Within HSE06 hybrid DFT, AlLaO6SnTi (#216) (-1.2% strain applied along the [001] axis) is found to have a calculated band gap of 3.0 eV. ordered Mg0.25Zn0.75S0.5Te0.5 (#156) was studied in PBE0, where its calculated smallest valence-to-conduction band gap at the same k-point equals 2.108 eV. Within PET-OMAD-S (machine-learned potential), ordered In0.75Ga0.25 (#65) (remark: doubtful: it relaxed to a cell whose proportions differ from the given one's by over 8%) is found to have a lowest optical phonon frequency at Γ (imaginary shown as negative) of 41.19 cm-1. Within r2SCAN+D4, rock salt CdSe (remark: doubtful) is found to have an average DOS within approximately ±0.2 eV of the Fermi level of 0.062 states/eV per atom. B2 AlSc (-1% (001) biaxial strain) was studied in PW91, where its average DOS within approximately ±0.2 eV of the Fermi level equals 0.405 states/eV per atom and its Fermi velocity averaged over the Fermi surface equals 4.430 10⁵ m/s. Within GGA-PBEsol, Ga2Se4Sr (#66) (-1.2% (010) biaxial strain) is found to have a calculated band gap of 1.7 eV. ScAlBN3 (P3m1) (on the lattice of GaAlBN3) was studied in GGA-PBE, where its mean nearest-neighbour (NN) spacing equals 1.735 angstrom and its avg. NN distance at the Sc site (4 neighbors) equals 1.974 angstrom. Within SevenNet-l3i5 (machine-learned potential), Cu2HIO (#62) (remark: doubtful: it relaxed to a cell whose proportions differ from the given one's by over 8%) is found to have a V/N of 18 Å³ per atom.